m-hafnia, In_Hf center, charge +1, spin 1, about C1 symmetry, nucleus: O with 2 Hf at 2.14 to 2.29 Å and 1 In at 2.21 Å, with the most spin by PBEsol on HSE06 geometries (remark: a lower, rearranged state exists) → ¹⁷O Fermi contact term -10.1 MHz, anisotropic ¹⁷O hyperfine coupling constant b (A∥ = a + 2b) -33.1 MHz, eQV_zz/h at the ¹⁷O nucleus -6.23 MHz, local spin population from Voronoi analysis 0.512 electrons
NH2 adsorbed on the Rh (111) facet by rev-vdW-DF2 → net Bader charge of the adsorbate -0.22 e, ΔWF on adsorption, 1.01 nm² per adsorbate -0.49 eV, highest harmonic wavenumber of the adsorbate 3414 cm-1
amorphous InGaZnO4, Ga atom (bonded to 4 O; 3.65 Å from the defect) at an O vacancy (charge 0; the missing O was bonded to 2 In and 1 Zn; nearest metals In at 1.7 Å, In at 2.0 Å, Zn at 2.6 Å, Ga at 3.4 Å and Ga at 3.7 Å) by LAK on r2SCAN geometries (remark: such values missed their lab check; a learned potential made the glass) → ⁷¹Ga quadrupole coupling constant (C_Q) 20.7 MHz
dried a-SiO2 with strained, exposed Si sites and 1.4 free OH/nm², reaction MoCl5 → MoCl4* + Cl* (opening one of the surface's Si-O bonds), 1.45 nm² surface unit cell by rev-vdW-DF2//r2SCAN+rVV10 (remark: not checked against measurements; one patch of a glass that a learned potential made; the slab has a lower form) → ΔEr for forming the adsorbed products from the non-interacting reactants -2.70 eV
gas-phase reaction Si(NMe2)(OMe)3 → SiH(OMe)3 + MeN=CH2 by transition-state theory on CCSD(T)//PBE0-D3(BJ) (remark: not checked against measurements; a structure keeps a stray imaginary mode) → log10 of the first-order rate coefficient at the high-pressure limit, in s⁻¹, at 200 °C -24.5, log10 of the first-order rate coefficient at the high-pressure limit, in s⁻¹, at 300 °C -18.0, log10 of the first-order rate coefficient at the high-pressure limit, in s⁻¹, at 400 °C -13.4
clean (110) facet of W, reaction Ru(EtCp)2 → C14H17Ru* + H* (by C-H scission; Ru(EtCp)2 = bis(ethylcyclopentadienyl)ruthenium) at a full inhibitor layer of ethanol (bound by EtOH → C2H5O* + ½ H2; 6.7 per nm²), 1.48 nm² surface unit cell by optB88-vdW//r2SCAN+rVV10 (remark: not checked against measurements; an unconfirmed saddle) → transition-state energy relative to the separated reactants 1.54 eV, activation barrier from the adsorbed state 2.37 eV, inhibitor-induced shift in transition-state energy (inhibited minus uninhibited surface, each at its best site) 4.66 eV
bare Ru(0001), surface Ru atom (bonded to 9 Ru, and to S of the adsorbate; 0.1 Å above the adsorbate-free surface's top heavy atom; one of 3 alike) beside adsorbed atomic S, coverage 0.99 per nm² by r2SCAN on r2SCAN+rVV10 geometries → Ru Bader charge (ground state) 0.07 e, q_Bader(Ru) with the core hole (hole charge included) -0.23 e
4H-SiC (P63mc), interstitial Ti, net spin 2 μB at charge +2 and 3 μB at charge +1 by r2SCAN + one-dimensional multiphonon theory with HSE06 coupling (remark: from an extrapolated curve; other routes probably dominate; depends on where the coupling is taken; such values missed their lab check badly, and real capture can be far faster) → direct MPE electron capture cross section at 300 K (initial charge +2) 2.9e-19 cm²
clean (110) facet of Mo, reaction HfCl4 → HfCl3* + Cl* at a full inhibitor layer of aniline (bound by aniline → C6H6N* + ½ H2; 2.6 per nm²), 1.54 nm² surface unit cell, gas-phase pressure of 10 Pa by transition-state theory on rev-vdW-DF2//r2SCAN+rVV10 (remark: not checked against measurements; an unconfirmed saddle; the inhibitors move aside, over an unknown barrier; the product can fall back, so it assumes a further step that takes 1 s; with estimated vibrations) → lg(r_net / s⁻¹) per site, competing pathways excluded, T = 150 °C -10.4, lg(r_net / s⁻¹) per site, competing pathways excluded, T = 250 °C -11.0, lg(r_net / s⁻¹) per site, competing pathways excluded, T = 350 °C -11.3
SiH3OC(CH3)(CHC(CH3)(O)) surface species on (011)-oriented, Si-terminated PtSi (axes chosen so that b < a < c) by RPBE//rev-vdW-DF2 (remark: the same calculation in rev-vdW-DF2 missed its lab check; a lower, chelated state may have been missed) → ΔE_ads (negative for stable adsorption) -1.07 eV, formation energy referenced to gas-phase CH4, H2O, SiH4 and H2 5.14 eV
amorphous Si3N4 with 4.3 NH2 and 4.3 NH per nm², reaction RuO4 → RuO4* (in which the surface's Si-N bond parts) at a full inhibitor layer of butanoic acid (bound by nPrCOOH + NH2* → C4H7O2* + NH3; 4.3 per nm²), 1.16 nm² cell, gas at 10 Pa by transition-state theory on r2SCAN+rVV10 (remark: not checked against measurements; from a constrained structure, not a true saddle; its edge-sharing tetrahedra may be unusually reactive; its electronic state is in doubt; one patch of a glass that a learned potential made; the final products' energy is unknown; the slab has a lower form; with estimated vibrations) → lg(r_net / s⁻¹) per site, competing pathways excluded, T = 150 °C -55.0, lg(r_net / s⁻¹) per site, competing pathways excluded, T = 250 °C -44.3, lg(r_net / s⁻¹) per site, competing pathways excluded, T = 350 °C -37.0
gas-phase ion-pair formation e⁻ + ZnEt(iBu) → ZnEt⁻ + iBu⁺ (rearranged) + e⁻ by ωB97M-V//ωB97X-D3(BJ) (remark: not checked against measurements) → thermochemical onset at 0 K 8.52 eV